Simulation summary

We ran HSE on Ga1 Ge1 Na1 S2 Se2 [C2, monoclinic] and found that its volume is 26.1 Å³/atom.
When Hg2 S5 Te2 Zn5 [R3m, rhombohedral] is calculated with Stillinger-Weber (force field), the volume is 23.8 Å³/atom.